| crystal | space group | case | theory | computed min. direct gap [eV] |
|---|---|---|---|---|
| orthorhombic ordered Cd0.2Mg0.8Se0.2Te0.8 | Imm2 | - | r2SCANh | 2.858 |
| C6H2F4O2 | P21/c | +1% biaxial strain in the (010) plane | r2SCAN+D3(BJ) | 3.345 |
| Cs2ScAgBr6 | Fm-3m | - | DD-r2SCANH | 5.457 |
| scheelite-type BaWO4 | - | uniaxial strain ∥ [001]: -3.6% | GW (G₀W₀@r2SCAN) | 7.205 |